Simulation summary

Task: estimate the LAK on r2SCAN geometries result for an O atom (bonded to 2 In and 1 Zn; 3.89 Å from the defect) at interstitial H (charge +1; as a hydroxyl; nearest metals Zn at 2.7 Å, Zn at 2.7 Å, Zn at 2.7 Å, Zn at 3.5 Å and In at 3.8 Å) in underdense amorphous InGaZnO4 of density 5.24 g/cm³ (remark: such values missed their lab check; a learned potential made the glass).
Answer: nuclear quadrupole coupling constant C_Q of ¹⁷O 4.54 MHz